Simulation summary

tetragonal Ac2O2Te (I4/mmm) / r2SCAN meta-GGA / magnetization M: 0.00 μB/atom
monoclinic Fe5Co9NiSi5 (P2_1) / r2SCAN meta-GGA / modulus of elasticity in shear: 109 GPa / Young's modulus (Y): 280 GPa
CHA-type SiO2 / r2SCAN+rVV10 / modulus of elasticity in shear: 13 GPa / Young's modulus (Y): 37 GPa; vs lab value: SiO2 (amorphous, fused quartz): shear modulus 31 GPa (293 K), Young's modulus 73.1 GPa
tetragonal Rb5Na2Ag8V5O20 (I-4) / r2SCAN+rVV10 / magnetization M: 0.00 μB/atom
monoclinic Mg3Ge3V2O12 (C2/c) / r2SCAN+U / theoretical energy gap: 1.61 eV
triclinic Y2Zr5O13 (P1) / HSE06 hybrid DFT / theoretical Eg (direct): 5.62 eV / theoretical Eg^SOC: 5.54 eV
cubic Bi4Si3Se12 (I-43d) / r2SCAN+rVV10 / modulus of elasticity in shear: 17 GPa / Young's modulus (Y): 42 GPa
orthorhombic SnICl(100) surface (Pca2_1) / r2SCAN+rVV10 / γ_surf: 0.20 J/m^2
cubic Mg4As2Te (Fd-3m), Li dopant on a Mg site / r2SCAN+rVV10, against HSE06's band edges / acceptor ionisation energy (EA − EV): 0.52 eV / deepest defect level measured from the nearest band edge: 0.52 eV
orthorhombic LiWMoAl2B2 (Cmcm) / r2SCAN meta-GGA / average volume per atom: 12.1 Å3/atom
rhombohedral Zr16Cd5Ga5N8 (R3m) / r2SCAN meta-GGA / modulus of elasticity in shear: 81 GPa / Young's modulus (Y): 203 GPa
KBaScPoO6 (R-3m) / HSE06 hybrid DFT / theoretical energy gap: 3.14 eV
monoclinic RbAg2Te2 (P2_1/m) / r2SCAN+rVV10 / density ρ: 6.48 g/cc / signed distance to the hull of all other phases (positive above): 27 meV atom⁻¹ / cohesive energy (E_coh): 2.92 eV atom⁻¹ / density of states at the Fermi energy: 0.15 per eV per atom
InAl2P3 (Cmc21) / r2SCAN+rVV10 / average volume per atom: 21.9 Å3/atom
LiBiF6 (R-3) / HSE06+D3 / theoretical energy gap: 4.87 eV
orthorhombic AcIrSe3 (Pnma) / r2SCAN meta-GGA / average volume per atom: 23.6 Å3/atom
trigonal Nb2SiS6 (P-3m1) / r2SCAN+rVV10 / magnetization M: 0.00 μB/atom
monoclinic Sb15IF48(010) surface (Cm) / r2SCAN+rVV10 / γ_surf: 0.42 J/m^2
monoclinic Fe2AlB2 (P2/m), elements: metals / r2SCAN meta-GGA / minimum site-exchange energy of two unlike atoms: 2.19 eV
LiWIn26P26 (F-43m), (100) surface / r2SCAN+rVV10 (remark: may be polar) / γ_surf: 1.06 J/m^2
cubic Ra2RuH6 (Fm-3m) / r2SCAN+rVV10 / bulk modulus B: 43 GPa
AgSc2Te3 (C2/m) / r2SCAN meta-GGA / magnetization M: 0.00 μB/atom
hexagonal La15Ge9O (P6_3mc) / r2SCAN meta-GGA / degree of elongation of the equilibrium particle shape: 1 / flatness of the minimum-surface-energy crystal shape: 1.15 / Wulff area ratio A_{hkl}/A_total for the dominant form: 28 % / surface energy weighted by Wulff facet area fractions: 0.89 J/m^2 / energy of formation for a particle 5 nanometres in size: -0.834 eV atom⁻¹ / equilibrium crystal shape (ECS) sphericity Ψ: 0.97
GaAl2Te3 (Cmc21) / r2SCAN+D4 / bulk modulus B: 20 GPa